We ran hybrid DFT (HSE06) on Ti₂SnS₃Se₃ in P3m1 (remark: doubtful: it includes the strain energy of another functional's geometry) and found that its formation energy per atom is -1.01 eV atom⁻¹.

We ran DFT (r2SCAN) on Hf3TiO2 in C2/m and found that its formation energy per atom is -1.88 eV atom⁻¹.

When lead tin sulfide (Pb₇SnS₈) in Fm3̄m is calculated with hybrid DFT (HSE06), the formation energy per atom is -0.52 eV atom⁻¹.

We ran DFT (LDA) on NpAlGa in P6/mmm (P6/mmm order with 20% unlike pairs) (remark: doubtful) and found that its formation energy per atom is 0.00 eV atom⁻¹.

We ran MACE-MPA-0 (machine-learned potential) on intermetallic TiNbMo₆ in P4/mmm and found that its formation energy per atom is -0.11 eV atom⁻¹.

When vanadium silicide (VSi) in P2₁3 is calculated with MS2 (remark: doubtful: it includes the strain energy of another functional's geometry), the formation energy per atom is -0.37 eV atom⁻¹.

When hafnium antimonide (HfSb₂) in Pnma is calculated with DFT-PBEsol, the formation energy per atom is -0.47 eV atom⁻¹.

When Ti₂Pt₈Zn₃InGa₂ in I4/mmm is calculated with r²SCAN+rVV10 (remark: doubtful: it includes the strain energy of another functional's geometry), the formation energy per atom is -0.70 eV atom⁻¹.

We ran WC on ZrTa2Fe3 in P4/mmm (spins ferromagnetic) (remark: doubtful: it includes the strain energy of another functional's geometry) and found that its formation energy per atom is -0.20 eV atom⁻¹.

When copper tin fluoride (CuSnF₆) in P3̄1c is calculated with SevenNet-l3i5 (machine-learned potential), the formation energy per atom is -2.12 eV atom⁻¹.

When In₄Ga₂P₃As₃ in P3m1 is calculated with PET-OMAD-S (machine-learned potential), the formation energy per atom is -0.22 eV atom⁻¹.

We ran DFT-PBEsol on Ag2HgSiOTe3 in Cm and found that its formation energy per atom is -0.31 eV atom⁻¹.

We ran HSE06+D3(BJ) on C₂H₉N₄O₄P in Cc (remark: doubtful: it includes the strain energy of another functional's geometry) and found that its formation energy per atom is -0.82 eV atom⁻¹.

We ran DFT-PBEsol on intermetallic TiFeCo₄ in F4̄3m and found that its formation energy per atom is -0.15 eV atom⁻¹.

We ran DFT-PBEsol on potassium gold sulfide (KAuS₂) in Cmcm and found that its formation energy per atom is -0.57 eV atom⁻¹.

When SrAuGe3 in I4mm is calculated with PET-OMAD-S (machine-learned potential), the formation energy per atom is -0.47 eV atom⁻¹.

When lead mercury selenide (PbHgSe₂) in P3̄m1 is calculated with hybrid DFT (HSE06) (remark: doubtful: it includes the strain energy of another functional's geometry), the formation energy per atom is -0.31 eV atom⁻¹.

We ran DFT-PBEsol on nickel cobalt germanide (NiCo₂Ge₂) in P4/mbm and found that its formation energy per atom is -0.16 eV atom⁻¹.

When calcium tantalum titanium oxide (Ca₂TaTiO₆) in R3 is calculated with MACE-MPA-0 (machine-learned potential), the formation energy per atom is -3.18 eV atom⁻¹.

When PdSn5Sb4 in I4/mmm is calculated with DFT (r2SCAN), the formation energy per atom is 0.03 eV atom⁻¹.

We ran DFT-PBEsol on KIrAu₃C₆N₆ in P312 and found that its formation energy per atom is 0.27 eV atom⁻¹.

We ran PET-MAD-S 1.6 (machine-learned potential) on ordered Mg₀.₅Cd₀.₂₅Zn₀.₂₅Se in Cm and found that its formation energy per atom is -1.14 eV atom⁻¹.

We ran BEEF-vdW on magnesium tin lead telluride (MgSn₂PbTe₄) in P2/m and found that its formation energy per atom is -0.43 eV atom⁻¹.

When Hf2Co2Pt in P4/mbm is calculated with PET-OMat-S (machine-learned potential), the formation energy per atom is -0.62 eV atom⁻¹.